Simulation summary

Cu₂MnRb₂Te₄, (110) surface slab, about 8 Å thick, orientation given in the ordered crystal's axes, with selenium in place of the outermost tellurium by PBEsol -> work function 4.07 eV
(1 0 0) Mg₄NiO₅ surface (C2/m), 8.6 Å thin film by PBEsol -> work function 4.15 eV
(0 0 1) MoNbSi surface (Pnma), 12.0 Å thin film by r2SCAN+rVV10 -> work function 4.58 eV
Ti3Co2Al3 (P-62m), (10-10) surface, 5.8 Å film by r²SCAN -> work function 4.14 eV
HfSe₃Te₃Zr₂ (Cm), 2D sheet, layer number N = 1 by r2SCAN+SOC -> work function 4.96 eV
BaSrPdAg (F-43m), (110) surface, 8.1 Å film by LDA -> work function 2.72 eV
Cr4Ni (Fmmm), (010) surface, 3.9 Å film by r²SCAN -> work function 4.81 eV
Zr2CoGa (P21/m), (010) surface, 3.7 Å film by PBEsol -> work function 3.99 eV
(1 0 0) Ag₃GaPd₄ surface (I4/mmm), 8.3 Å thin film by HSE06 -> work function 4.43 eV
Sc5RhAg4 (P4/mmm), (101) surface, 6.5 Å film by HSE06 -> work function 3.26 eV
(10-11) Ni₆W₇ surface (R-3m), 12.2 Å thin film by HSE06 -> work function 4.63 eV
Li2AuSn2 (I41/amd), (001) surface, 9.8 Å film by r²SCAN -> work function 3.96 eV